Calculated properties

| Formula | Symmetry | Method | Remark | E_mix (ref. In2O3 and V2O3, both R-3c) [meV per atom] |
|---|---|---|---|---|
| VIn3O6 | R3 | HSE06 | doubtful: it includes the strain energy of another functional's geometry | 21.31 |
| V3InO6 | R3, No. 146 | HSE06 | doubtful: it includes the strain energy of another functional's geometry | 19.02 |